Relaxed structures from a DFT study of N on O's site near the interface of SiO2 on Si(001)

They can include metastable forms and reference structures, such as a clean host or a free molecule. Learned potentials proposed many of the starting structures, and made any amorphous part.

A periodic cell (H6NO85Si166, net moment 1 μB), relaxed in HSE06:
258
Lattice="12.1738 0 0 0 12.1738 0 -0.3008 0.1299 29.8115" pbc="T T T"
O 0.966 8.329 0.039
O 5.98 6.088 0.131
Si 9.377 11.258 0.131
N 3.832 1.396 0.289
Si 2.456 8.963 0.419
Si 2.269 0.939 0.523
O 10.434 10.109 0.525
Si 4.492 5.559 0.64
Si 5.337 1.93 0.666
Si 7.468 6.629 0.691
Si 11.727 7.681 0.66
Si 7.131 10.585 0.655
Si 11.931 3.909 0.781
Si 9.594 3.3 0.922
O 9.869 0.329 1.019
Si 2.313 10.991 1.716
Si 3.524 7.347 1.843
Si 6.126 0.09 1.958
Si 1.11 2.421 1.997
Si 12.112 5.876 2.018
Si 7.209 8.601 1.954
Si 10.913 9.433 1.957
Si 4.829 3.742 2.082
Si 8.422 4.973 2.05
Si 9.66 1.401 2.236
Si 4.177 11.571 3.146
Si 0.521 10.408 3.196
Si 2.935 3.127 3.315
Si 1.776 6.645 3.28
Si 5.33 8.015 3.255
Si 6.652 4.286 3.422
Si 10.252 5.556 3.407
Si 9.042 9.091 3.355
Si 7.815 0.687 3.46
Si 11.575 1.776 3.477
Si 3.556 1.218 4.575
Si 1.133 8.546 4.57
Si 4.754 9.813 4.637
Si 10.875 3.68 4.712
Si 2.372 4.908 4.728
Si 5.994 6.182 4.653
Si 8.448 10.957 4.693
Si 12.124 12.103 4.746
Si 7.211 2.485 4.804
Si 9.655 7.342 4.781
Si 1.785 0.61 6.025
Si 5.337 1.835 6.031
Si 4.205 5.525 6.045
Si 11.526 7.969 6.035
Si 2.938 9.16 5.986
Si 6.595 10.369 6.022
Si 9.066 3.076 6.095
Si 0.526 4.303 6.052
Si 7.801 6.734 6.071
Si 10.263 11.553 6.068
Si 9.669 1.229 7.409
Si 1.144 2.453 7.374
Si 4.779 3.675 7.388
Si 8.429 4.904 7.425
Si -0.07 6.132 7.398
Si 3.57 7.352 7.383
Si 7.204 8.559 7.417
Si 10.881 9.752 7.433
Si 2.36 10.968 7.389
Si 5.988 12.196 7.387
Si 7.822 0.638 8.739
Si 11.495 1.858 8.747
Si 2.957 3.078 8.742
Si 1.755 6.725 8.75
Si 6.6 4.271 8.763
Si 10.272 5.52 8.753
Si 5.389 7.936 8.772
Si 9.042 9.141 8.778
Si 0.533 10.395 8.764
Si 4.173 11.574 8.752
Si -0.076 0.054 10.118
Si 3.561 1.246 10.093
Si 7.231 2.458 10.115
Si 10.897 3.691 10.107
Si 2.372 4.898 10.111
Si 5.986 6.091 10.134
Si 9.636 7.301 10.137
Si 1.124 8.547 10.092
Si 4.784 9.765 10.116
Si 8.434 10.996 10.101
Si 5.39 1.845 11.444
Si 2.947 9.136 11.439
Si 1.744 0.662 11.479
Si 9.06 3.102 11.463
Si 0.567 4.275 11.469
Si 4.168 5.493 11.517
Si 7.814 6.674 11.506
Si 11.478 7.925 11.453
Si 6.608 10.395 11.458
Si 10.257 11.627 11.453
Si 9.677 1.297 12.817
Si 4.803 3.637 12.846
Si -0.036 6.1 12.802
Si 3.529 7.345 12.847
Si 7.185 8.547 12.778
Si 10.83 9.766 12.759
Si 2.33 10.96 12.76
Si 5.995 12.223 12.822
Si 1.185 2.483 12.888
Si 8.441 4.859 12.915
Si 8.987 9.199 14.105
Si 0.498 10.321 14.079
Si 4.138 11.554 14.118
Si 7.825 0.749 14.154
Si 11.493 1.9 14.203
Si 10.353 5.508 14.175
Si 1.734 6.694 14.239
Si 5.371 7.977 14.153
Si 3.048 3.011 14.283
Si 6.573 4.221 14.275
Si 9.716 7.402 15.416
Si 8.369 11.066 15.423
Si -0.102 12.149 15.406
Si 5.973 6.163 15.478
Si 1.051 8.543 15.545
Si 4.772 9.784 15.529
Si 3.589 1.096 15.617
Si 10.921 3.71 15.626
Si 2.5 4.893 15.594
Si 7.141 2.388 15.744
Si 7.941 6.594 16.635
Si 10.281 11.43 16.708
Si 1.774 0.096 16.792
Si 2.834 9.35 16.802
Si 6.437 10.926 16.757
Si 8.883 3.556 16.872
Si 0.681 4.316 16.92
Si 11.249 8.454 16.867
Si 5.529 1.037 16.996
Si 4.304 5.57 17.003
O 8.29 5.067 17.104
O 10.736 9.949 17.232
O 2.325 10.816 17.302
O 0.396 5.764 17.602
H 4.792 4.343 17.699
H 10.039 0.136 17.881
O 7.848 7.629 17.891
O 3.081 8.417 18.138
O 6.878 10.155 18.149
O 1.263 0.754 18.188
O 1.05 3.333 18.168
O 9.218 3.108 18.411
O 11.339 7.833 18.372
Si 4.151 7.298 18.64
Si 11.7 6.339 18.832
Si 7.03 8.679 18.796
O 5.544 8.069 18.944
Si 1.581 2.081 19.034
O 10.362 5.464 18.979
Si 4.598 1.325 19.211
O 3.191 2.174 19.233
Si 9.66 4.146 19.584
O 4.309 12.011 19.825
O 3.724 6.721 20.12
O 5.619 2.11 20.194
O 0.398 6.331 20.169
O 7.832 8.831 20.186
O 0.774 1.97 20.432
O 8.396 4.634 20.43
O 10.752 3.403 20.472
H 2.125 11 20.628
O 6.074 5.734 20.793
O 10.578 0.872 21.139
O 7.99 1.468 21.099
H 2.418 7.934 21.056
O 8.703 11.152 21.125
Si 3.457 11.388 21.083
Si 11.528 2.193 21.171
Si 4.705 6.358 21.382
Si 6.539 2.026 21.52
Si 7.265 4.925 21.519
Si 8.117 9.7 21.519
Si 0.538 6.963 21.644
Si 9.102 0.439 21.659
O 1.722 8.052 21.707
O 4.212 10.105 21.712
O 11.334 7.687 22.042
O 6.712 3.522 22.105
O 3.347 0.352 22.231
O 5.046 7.697 22.204
O 4.003 5.236 22.3
O 6.723 9.8 22.313
O 9.199 9.038 22.494
O 0.782 5.707 22.631
Si 5.237 9.25 22.603
O 5.851 1.09 22.657
O 11.773 2.659 22.698
O 7.776 5.83 22.759
Si 4.327 1.148 23.231
O 3.884 2.693 23.173
O 9.966 4.573 23.193
Si 10.393 8.251 23.208
O 9.032 0.521 23.274
Si 3.87 4.242 23.569
Si 11.002 3.514 23.834
Si 8.959 5.655 23.847
O 9.742 7.042 24.071
Si 1.073 5.323 24.161
O 11.27 9.159 24.225
O 5.001 9.411 24.204
O 2.454 4.524 24.271
O 11.308 0.244 24.457
Si 9.858 0.934 24.59
O 4.233 0.483 24.711
O 10.101 2.522 24.732
O -0.089 4.332 24.709
O 5.037 4.524 24.659
O 1.14 6.674 25.024
O 1.697 11.997 24.979
O 4.808 7.05 25.173
O 8.403 5.139 25.262
Si 5.435 8.505 25.478
O 7.057 8.5 25.646
Si 0.219 12.163 25.612
Si 3.077 0.114 25.786
Si 11.177 9.379 25.835
O 9.091 0.447 25.904
Si 4.945 5.601 25.863
O 9.588 9.412 26.112
O -0.254 10.754 26.295
Si 1.124 7.375 26.475
O 2.263 8.521 26.514
O 0.305 1.321 26.566
O 11.872 8.139 26.629
Si 8.077 9.276 26.644
Si 7.771 5.084 26.738
O 6.282 5.702 26.749
O 3.305 11.006 26.736
O 2.885 1.385 26.773
O 3.68 5.21 26.768
O 7.475 10.769 26.827
O 4.81 8.985 26.896
O 7.535 3.557 27.181
Si 8.312 12.102 27.197
Si 3.315 9.486 27.267
Si 1.53 1.924 27.489
O 1.735 3.547 27.638
O 1.395 6.202 27.576
O 7.33 1.056 27.782
Si 2.478 4.995 27.814
O 8.728 5.912 27.753
O 8.175 8.498 28.056
Si 7.37 2.541 28.415
O 9.345 11.712 28.376
Si 8.738 7.168 28.804
O 1.176 1.223 28.907
O 3.001 9.393 28.856
H -0.143 4.272 29.185
H 6.037 10.497 29.23
O 6.011 2.662 29.287
O 8.661 2.833 29.337
O 3.165 5.184 29.273
O 10.262 7.426 29.354

A periodic cell (H6O86Si166), relaxed in r2SCAN:
258
Lattice="12.1738 0 0 0 12.1738 0 -0.3008 0.1299 29.8115" pbc="T T T"
O 5.977 6.039 0.111
Si 9.337 11.307 0.131
Si 2.833 0.741 0.382
Si 2.507 8.894 0.379
O 10.376 10.112 0.441
Si 4.491 5.499 0.634
Si 11.729 7.715 0.627
Si 7.093 10.595 0.642
Si 5.085 1.786 0.668
Si 11.766 3.987 0.717
Si 7.451 6.62 0.685
Si 9.436 3.29 0.907
O 9.892 0.305 1.088
O 1.613 1.517 1.109
Si 2.463 10.9 1.662
Si 3.523 7.287 1.814
Si 7.19 8.604 1.928
Si 10.908 9.485 1.886
Si 6.078 0.085 1.955
Si 4.747 3.656 2.044
Si 12.041 5.918 2.002
Si 0.951 2.651 2.067
Si 8.355 4.978 2.079
Si 9.621 1.428 2.255
Si 0.536 10.481 3.097
Si 5.309 8.013 3.238
Si 4.183 11.538 3.205
Si 1.738 6.658 3.257
Si 9.039 9.123 3.315
Si 7.768 0.712 3.45
Si 2.856 3.205 3.362
Si 6.566 4.262 3.402
Si 10.197 5.585 3.412
Si 11.488 1.86 3.537
Si 1.105 8.598 4.512
Si 3.496 1.239 4.563
Si 5.952 6.178 4.638
Si 4.752 9.789 4.668
Si 8.422 10.978 4.667
Si 12.109 12.138 4.705
Si 7.166 2.499 4.806
Si 10.812 3.743 4.762
Si 2.337 4.973 4.769
Si 9.62 7.382 4.767
Si 1.746 0.629 6.027
Si 5.289 1.849 6.025
Si 11.508 8.002 6.008
Si 2.901 9.171 5.978
Si 6.591 10.375 6.03
Si 10.248 11.571 6.037
Si 9.008 3.104 6.117
Si 0.49 4.34 6.077
Si 4.179 5.563 6.072
Si 7.766 6.749 6.055
Si 5.959 0.035 7.38
Si 9.648 1.243 7.396
Si 1.115 2.475 7.379
Si 4.748 3.693 7.393
Si 8.389 4.935 7.438
Si 12.076 6.174 7.404
Si 3.539 7.383 7.402
Si 7.185 8.566 7.423
Si 10.86 9.775 7.418
Si 2.332 10.983 7.384
Si 7.801 0.651 8.733
Si 11.468 1.873 8.749
Si 2.93 3.094 8.751
Si 6.566 4.292 8.776
Si 10.245 5.549 8.757
Si 1.728 6.746 8.765
Si 5.366 7.961 8.783
Si 9.027 9.154 8.776
Si 0.509 10.408 8.763
Si 4.149 11.586 8.752
Si -0.094 0.069 10.12
Si 3.542 1.26 10.098
Si 7.216 2.473 10.117
Si 10.876 3.713 10.107
Si 2.349 4.915 10.122
Si 5.959 6.113 10.147
Si 9.619 7.324 10.149
Si 1.102 8.568 10.105
Si 4.765 9.786 10.13
Si 8.416 11.01 10.101
Si 5.376 1.856 11.448
Si 1.726 0.673 11.488
Si 9.046 3.118 11.469
Si 0.545 4.29 11.479
Si 4.146 5.509 11.532
Si 7.796 6.694 11.516
Si 11.462 7.94 11.472
Si 2.929 9.151 11.452
Si 6.595 10.411 11.469
Si 10.243 11.637 11.458
Si 5.983 0.063 12.834
Si 9.672 1.311 12.822
Si -0.049 6.113 12.821
Si 7.172 8.563 12.796
Si 10.818 9.781 12.778
Si 2.313 10.973 12.775
Si 1.168 2.496 12.897
Si 4.795 3.649 12.851
Si 8.435 4.879 12.923
Si 3.513 7.362 12.865
Si 8.979 9.206 14.126
Si 0.486 10.336 14.104
Si 4.125 11.557 14.132
Si 7.825 0.759 14.159
Si 11.483 1.912 14.224
Si 10.345 5.519 14.199
Si 5.359 7.988 14.174
Si 3.038 3.021 14.284
Si 6.57 4.238 14.279
Si 1.722 6.708 14.262
Si 9.712 7.412 15.445
Si 8.364 11.076 15.437
Si -0.11 12.165 15.436
Si 5.972 6.173 15.495
Si 3.577 1.109 15.619
Si 2.506 4.901 15.602
Si 1.039 8.555 15.575
Si 4.76 9.791 15.558
Si 7.157 2.41 15.741
Si 10.922 3.722 15.656
Si 7.937 6.6 16.66
Si 10.268 11.446 16.736
Si 1.771 0.114 16.819
Si 2.822 9.36 16.837
Si 6.435 10.936 16.77
Si 8.888 3.566 16.908
Si 0.695 4.332 16.936
Si 11.239 8.471 16.902
Si 5.545 1.06 16.953
Si 4.305 5.582 17.023
O 8.287 5.076 17.152
O 10.717 9.965 17.275
O 2.312 10.83 17.337
O 0.419 5.798 17.595
H 4.794 4.357 17.726
H 10.016 0.159 17.904
O 7.836 7.638 17.915
O 1.272 0.784 18.217
O 1.073 3.372 18.206
O 3.064 8.43 18.183
O 6.88 10.177 18.173
O 9.226 3.109 18.448
O 11.34 7.845 18.41
Si 4.146 7.306 18.666
Si 11.728 6.348 18.842
Si 7.025 8.696 18.819
O 10.403 5.45 18.985
O 5.533 8.094 18.981
Si 4.646 1.343 19.14
Si 1.62 2.111 19.055
O 3.236 2.189 19.226
Si 9.696 4.144 19.614
O 4.381 11.996 19.699
O 5.7 2.118 20.101
O 3.732 6.697 20.139
O 0.445 6.329 20.17
O 7.845 8.84 20.2
O 0.839 2.007 20.471
O 10.788 3.401 20.508
O 8.45 4.663 20.474
H 2.187 10.96 20.472
O 6.113 5.743 20.811
Si 3.5 11.389 20.945
O 8.085 1.475 21.041
O 10.659 0.849 21.136
H 2.411 7.979 21.123
Si 11.58 2.192 21.197
O 8.766 11.139 21.173
Si 6.614 2.009 21.43
Si 4.729 6.352 21.393
Si 7.292 4.916 21.545
Si 8.148 9.691 21.542
Si 9.174 0.444 21.657
Si 0.565 6.903 21.671
O 4.247 10.14 21.659
O 1.715 8.031 21.786
O 3.354 0.425 22.018
O 6.74 3.487 22.076
O 11.33 7.557 22.098
O 5.055 7.715 22.187
O 4.055 5.213 22.319
O 6.749 9.814 22.328
O 5.91 1.013 22.504
O 9.213 8.976 22.503
O 0.856 5.615 22.609
Si 5.249 9.274 22.575
O 11.798 2.627 22.74
O 7.773 5.781 22.828
Si 4.386 1.083 23.072
O 3.998 2.64 23.188
O 10 4.553 23.233
Si 10.393 8.183 23.24
O 9.093 0.582 23.27
Si 3.948 4.194 23.578
Si 11.043 3.499 23.877
Si 8.966 5.604 23.908
O 9.723 7.01 24.146
Si 1.149 5.269 24.152
O 11.284 9.114 24.228
O 4.983 9.437 24.172
O 2.52 4.448 24.281
O 4.303 0.214 24.441
O 11.305 0.216 24.568
Si 9.869 0.944 24.635
O -0.029 4.312 24.736
O 5.115 4.513 24.662
O 10.162 2.522 24.812
O 1.701 11.895 24.855
O 1.218 6.648 24.978
O 4.831 7.06 25.097
O 8.434 5.036 25.318
Si 5.454 8.517 25.424
Si 3.145 12.192 25.549
O 7.082 8.518 25.571
Si 0.289 12.079 25.635
Si 4.999 5.634 25.827
Si 11.206 9.322 25.842
O 9.006 0.472 25.893
O 9.62 9.409 26.136
O 3.069 1.471 26.28
O -0.175 10.668 26.319
Si 1.159 7.331 26.44
O 2.276 8.503 26.484
O 11.886 8.053 26.607
Si 8.09 9.248 26.62
O 0.501 1.18 26.661
O 3.743 5.248 26.745
O 6.328 5.802 26.72
O 3.318 11.013 26.652
Si 7.751 5.044 26.779
O 4.831 8.985 26.849
O 7.479 10.731 26.848
O 7.345 3.551 27.237
Si 3.332 9.488 27.214
Si 8.236 12.117 27.191
Si 1.866 1.856 27.297
O 1.42 6.139 27.531
O 1.892 3.469 27.566
O 7.164 1.017 27.726
Si 2.539 4.967 27.769
O 8.742 5.812 27.812
O 8.15 8.413 28
Si 7.105 2.477 28.418
O 9.286 11.844 28.39
O 2.148 0.99 28.625
Si 8.739 7.125 28.804
O 3.029 9.395 28.807
H -0.196 4.305 29.146
O 5.658 2.508 29.172
O 3.177 5.131 29.248
H 6.009 10.523 29.205
O 10.269 7.433 29.317
O 8.325 2.748 29.442
O 0.688 8.443 29.802
